Formula	Symmetry	System	Theory	Remark	Result
zinc-blende InP	-	Sn_In-V_P associate, defect charge of 0	DFT (r2SCAN)	the vacancy's electrons may be shared out unevenly	mean QTAIM charge q(In) of 2 atoms 4.3 Å from the centre of the defect 0.82 e; mean QTAIM charge q(In) of 2 atoms 4.4 Å from the centre of the defect 0.82 e; Bader charge on a single P atom at 5.1 Å from the defect centre -0.81 e; Bader charge on a single P atom at 5.2 Å from the defect centre -0.82 e; Bader charge on a single In atom at 5.3 Å from the defect centre 0.81 e
bixbyite In2O3	Ia-3	C_O-W_In associate, q = +1, 6-fold coordinated In site, host In–O bond lengths 2.13–2.23 Å	DFT (r2SCAN)	-	Bader charge on a single In atom at 3.9 Å from the defect centre 1.93 e; Bader charge on a single In atom at 4.3 Å from the defect centre 1.93 e; Bader charge on a single O atom at 4.8 Å from the defect centre -1.27 e
ZnO(0001) (wurtzite, hydroxylated, 5.6 bridging OH/nm²)	-	In atom (bonded to 2 O of the surface) of the adsorbed product of the step O-H* + InCp → O-In* + CpH, 0.92 nm⁻² coverage	r2SCAN on r2SCAN+rVV10 geometries	the slab has an unscreened polarization field; the product may have lower forms	ground-state q_Bader(In) 0.68 e; Bader charge on core-ionised In, counting the hole's positive charge 1.32 e; gain in QTAIM electron population of the adsorbate due to the core hole (exaggerates the charge transfer) 0.36